{"formula": "Ta₂W₂Se₇Te", "sg": "P1", "case": "uniaxial [001] strain of +2.4%", "xc": "GGA-PBE", "remark": "doubtful", "density of states N(E) averaged over approximately EF ± 0.4 eV [states/eV per atom]": 0.479}
{"formula": "silver orthoarsenate", "sg": "P4̄3n", "case": "keeping the Ag₃PO₄ lattice", "xc": "rSCAN", "remark": "doubtful", "density of states N(E) averaged over approximately EF ± 0.4 eV [states/eV per atom]": 0.052}
{"formula": "ZrSi₅C₄Ge₂", "sg": "Pmm2", "xc": "AM05", "remark": "doubtful: the average over energy may be far from the value at the Fermi level itself, and can even change the other way", "density of states N(E) averaged over approximately EF ± 0.4 eV [states/eV per atom]": 0.205}
{"formula": "MnCoPtNi₉", "sg": "P4mm", "xc": "GGA-PBEsol", "density of states N(E) averaged over approximately EF ± 0.4 eV [states/eV per atom]": 1.317, "spin polarization near the Fermi level [%]": -42.84, "highest spin magnetic moment among all atomic sites [μ_B]": 3.198}